Calculated properties

Y₅Ru₂Rh [#140] / DFT (r2SCAN) / interband ε2 at 0.5 eV 78 / interband ε2 at 0.75 eV 54 / interband ε2 at 1 eV 34 / interband ε2 at 1.25 eV 30 / interband ε2 at 1.5 eV 28 / interband ε2 at 2 eV 22
Ca₃Au₇Ga₄ [#12] / DFT (r2SCAN) / interband ε2 at 3 eV 8.4 / interband ε2 at 5 eV 5.3
Zr₂Ni₂Bi [#127] / DFT (r2SCAN) / interband ε2 at 0.5 eV 40 / interband ε2 at 0.75 eV 46 / interband ε2 at 1 eV 52 / interband ε2 at 1.25 eV 33 / interband ε2 at 1.5 eV 26 / interband ε2 at 2 eV 25
AuIrTe₄ [#10] / r²SCAN+rVV10 / interband ε2 at 3 eV 16 / interband ε2 at 5 eV 7.7
La2Au6Zn [P-3m1] / DFT (r2SCAN) / interband ε2 at 0.5 eV 70 / interband ε2 at 0.75 eV 48 / interband ε2 at 1 eV 35 / interband ε2 at 1.25 eV 26 / interband ε2 at 1.5 eV 23 / interband ε2 at 2 eV 16
YPtSi₃ [#10] / DFT (r2SCAN) / interband ε2 at 3 eV 16 / interband ε2 at 5 eV 10
ScTiCu₄Ga₂ [#123] / DFT (r2SCAN) / interband ε2 at 0.5 eV 31 / interband ε2 at 0.75 eV 21 / interband ε2 at 1 eV 15 / interband ε2 at 1.25 eV 20 / interband ε2 at 1.5 eV 22 / interband ε2 at 2 eV 13
Mn2CoSi [Pmmm] / DFT (r2SCAN) / interband ε2 at 0.5 eV 29 / interband ε2 at 0.75 eV 22 / interband ε2 at 1 eV 20 / interband ε2 at 1.25 eV 19 / interband ε2 at 1.5 eV 20 / interband ε2 at 2 eV 18
RhTeS [#14] / DFT (r2SCAN) / interband ε2 at 3 eV 18 / interband ε2 at 5 eV 7.1
MgAgAu [#63] / DFT (r2SCAN) / interband ε2 at 0.5 eV 43 / interband ε2 at 0.75 eV 68 / interband ε2 at 1 eV 52 / interband ε2 at 1.25 eV 24 / interband ε2 at 1.5 eV 14 / interband ε2 at 2 eV 8.6
Ca₂ZnN [#63] / DFT (r2SCAN) / interband ε2 at 0.5 eV 3.8 / interband ε2 at 0.75 eV 16 / interband ε2 at 1 eV 13 / interband ε2 at 1.25 eV 6.9 / interband ε2 at 1.5 eV 6.6 / interband ε2 at 2 eV 11
Sc₃Ru₂Ge₃ [#63] / DFT (r2SCAN) / interband ε2 at 0.5 eV 19 / interband ε2 at 0.75 eV 32 / interband ε2 at 1 eV 33 / interband ε2 at 1.25 eV 28 / interband ε2 at 1.5 eV 22 / interband ε2 at 2 eV 14